NbSe2I2, 2D slab by HSE12 → ionization potential 6.07 eV
Mg3Zn4O7 (space group C2), N substituting for O (site 3 of 4), 1 in 14 by r²SCAN → lattice constant a 10.22 Å, lattice constant b 4.545 Å, lattice constant c 7.242 Å, mean distance from the doped site to its 4 nearest neighbours 2.008 Å, change in volume per atom 0.717 %
rhombohedral LaPdAuAg (space group R3m) by PBEsol → theoretical band gap 0.00 eV
tetragonal BaPd2Sb2 (space group P4/nmm), As incorporated on the Sb sublattice (4-fold site), 1 in 12 by optB88-vdW (remark: doubtful: it includes the strain energy of another functional's geometry) → substitution energy -0.09 eV
rhombohedral MgLa2VO6 (space group R-3), neutral Mg antisite on the La site, 30-atom cell by TASK → net spin moment of the cell 2 μB, largest spin moment on one atom 1.029 μB
tetragonal SrIrGe3 (space group I4mm), neutral Sr monovacancy, 25-atom cell, from the pure elements by PET-OMat-S (machine-learned potential) → formation energy 3.28 eV
orthorhombic K2AgVS4 (space group Fddd), (010) face, 16.1 Å film by HSE06 → mean distance to the nearest neighbour 2.446 Å, distance between the film's outermost nuclei 15.39 Å, shortest distance between two atoms 2.130 Å
tetragonal CaYSe2 (space group P4/mmm), Pb incorporated on the Ca sublattice, 1 in 8 by PBEsol → density of states within about 0.4 eV of the Fermi level 0.300 states/eV per atom
rhombohedral Fe3PtNi4 (space group R-3m), neutral Ni monovacancy (next to 6 Fe and 6 Ni), 32-atom cell, from the pure elements by r2SCAN+rVV10 (remark: doubtful: it includes the strain energy of another functional's geometry) → formation energy 2.06 eV
Mg3CdZn2O6 (space group C222), neutral Mg vacancy (site 1 of 2), 48-atom cell by BLYP+D3 → net spin moment of the cell 2 μB, largest spin moment on one atom 0.386 μB
monoclinic ordered Sb2AsTe0.5S1.5 (space group Cm) by LDA (remark: doubtful: it includes the strain energy of another functional's geometry) → energy of mixing from Sb2AsS2 and Sb2AsTe2 in the C2/m structure 6.808 meV/atom
tetragonal HfPtNiZn (space group I-4m2) by HSE06 → density of states within about 0.2 eV of the Fermi level 0.210 states/eV per atom, mean Fermi velocity 2.637 10⁵ m/s